clean W(110) surface, tetrakis(dimethylamido)hafnium adsorbed on a full inhibitor layer of benzotriazole (bound by benzotriazole → C6H5N3*; 2.0 per nm²), less one molecule per cell,, A = 1.48 nm² per cell by transition-state theory on r2SCAN+rVV10 (remark: not checked against measurements; with estimated vibrations) → Arrhenius activation energy E_a,des for desorption of the intact molecule, T = 250 °C 2.52 eV, log10 of the attempt frequency for molecular desorption in s⁻¹ at 250 °C 23.7, log10 of the first-order rate constant for molecular desorption in s⁻¹ at 150 °C -6.3, log10 of the first-order rate constant for molecular desorption in s⁻¹ at 250 °C -0.6, log10 of the first-order rate constant for molecular desorption in s⁻¹ at 350 °C 3.3
hydroxylated m-ZrO2(-111) with 4.5 bridging OH/nm², tricarbonyl(trimethylenemethane)ruthenium adsorbed on a full inhibitor layer of butanethiol (bound by BuSH + OH* → C4H9S* + H2O; 3.0 per nm²), less one molecule per cell,, A = 1.33 nm² per cell by transition-state theory on ωB97M-V//r2SCAN+rVV10 (remark: not checked against measurements; with estimated vibrations) → Arrhenius activation energy E_a,des for desorption of the intact molecule, T = 250 °C 1.02 eV, log10 of the first-order rate constant for molecular desorption in s⁻¹ at 150 °C 5.9, log10 of the first-order rate constant for molecular desorption in s⁻¹ at 250 °C 8.2, log10 of the first-order rate constant for molecular desorption in s⁻¹ at 350 °C 9.8
a-Al2O3 with a surface OH coverage of 7.2 per nm², MoO2Br2 adsorbed on a full inhibitor layer of acetylacetone (enol) (bound by Hacac + OH* → C5H7O2* + H2O; 3.6 per nm²), less one molecule per cell,, A = 1.11 nm² per cell by transition-state theory on ωB97M-V//r2SCAN+rVV10 (remark: not checked against measurements; one patch of a glass that a learned potential made; the slab has a lower form; with estimated vibrations) → Arrhenius activation energy E_a,des for desorption of the intact molecule, T = 400 °C 1.21 eV, log10 of the first-order rate constant for molecular desorption in s⁻¹ at 250 °C 6.2, log10 of the first-order rate constant for molecular desorption in s⁻¹ at 400 °C 8.9, log10 of the first-order rate constant for molecular desorption in s⁻¹ at 550 °C 10.5
clean Cu(111) surface, RuO4 adsorbed on a full inhibitor layer of (dimethylamino)dimethyl(octyl)silane (bound by SiMe2(nOct)(NMe2) → SiC12H28N* + ½ H2; 1.3 per nm²), A = 1.48 nm² per cell by transition-state theory on optB88-vdW//r2SCAN+rVV10 (remark: not checked against measurements; with estimated vibrations) → Arrhenius activation energy E_a,des for desorption of the intact molecule, T = 250 °C 3.07 eV, log10 of the first-order rate constant for molecular desorption in s⁻¹ at 150 °C -19.6, log10 of the first-order rate constant for molecular desorption in s⁻¹ at 250 °C -12.6, log10 of the first-order rate constant for molecular desorption in s⁻¹ at 350 °C -7.8
a-TiO2 with a surface OH coverage of 4.1 per nm², tricarbonyl(trimethylenemethane)ruthenium adsorbed on a full inhibitor layer of bis(dimethylamino)dimethylsilane (bound by SiMe2(NMe2)2 + H* → SiC4H12N* + C2H7N; 2.0 per nm²), A = 1.46 nm² per cell by transition-state theory on HSE06-D3(BJ)//r2SCAN+rVV10 (remark: not checked against measurements; one patch of a glass that a learned potential made; with estimated vibrations) → Arrhenius activation energy E_a,des for desorption of the intact molecule, T = 250 °C 0.56 eV, log10 of the first-order rate constant for molecular desorption in s⁻¹ at 150 °C 10.9, log10 of the first-order rate constant for molecular desorption in s⁻¹ at 250 °C 12.2, log10 of the first-order rate constant for molecular desorption in s⁻¹ at 350 °C 13.0
a-HfO2 with a surface OH coverage of 6.7 per nm², tetrakis(dimethylamido)hafnium adsorbed on a full inhibitor layer of pyrrole (bound by pyrrole + OH* → C4H4N* + H2O; 3.3 per nm²), A = 1.19 nm² per cell by transition-state theory on r2SCAN+rVV10 (remark: not checked against measurements; one patch of a glass that a learned potential made; with estimated vibrations) → Arrhenius activation energy E_a,des for desorption of the intact molecule, T = 250 °C 0.87 eV, log10 of the attempt frequency for molecular desorption in s⁻¹ at 250 °C 19.1, log10 of the first-order rate constant for molecular desorption in s⁻¹ at 150 °C 8.8, log10 of the first-order rate constant for molecular desorption in s⁻¹ at 250 °C 10.7, log10 of the first-order rate constant for molecular desorption in s⁻¹ at 350 °C 12.1
clean Ru(0001) surface, (benzene)(1,3-cyclohexadiene)ruthenium adsorbed on a full inhibitor layer of aniline (bound by aniline → C6H6N* + ½ H2; 1.9 per nm²), A = 1.57 nm² per cell by transition-state theory on optB88-vdW//r2SCAN+rVV10 (remark: not checked against measurements; with estimated vibrations) → Arrhenius activation energy E_a,des for desorption of the intact molecule, T = 250 °C 0.99 eV, log10 of the first-order rate constant for molecular desorption in s⁻¹ at 150 °C 6.1, log10 of the first-order rate constant for molecular desorption in s⁻¹ at 250 °C 8.4, log10 of the first-order rate constant for molecular desorption in s⁻¹ at 350 °C 9.9
amorphous Si3N4 with 4.3 NH2 and 4.3 NH per nm², carrying the product of Ru(chd)(CO)3 → Ru(chd)(CO)2* + CO, H2 adsorbed, A = 1.16 nm² per cell by transition-state theory on HSE06-D3(BJ)//r2SCAN+rVV10 (remark: not checked against measurements; one patch of a glass that a learned potential made; the slab has a lower form) → Arrhenius activation energy E_a,des for desorption of the intact molecule, T = 250 °C 0.09 eV, log10 of the first-order rate constant for molecular desorption in s⁻¹ at 150 °C 12.0, log10 of the first-order rate constant for molecular desorption in s⁻¹ at 250 °C 12.2, log10 of the first-order rate constant for molecular desorption in s⁻¹ at 350 °C 12.4, log10 of the first-order rate constant for molecular desorption in s⁻¹ at 450 °C 12.5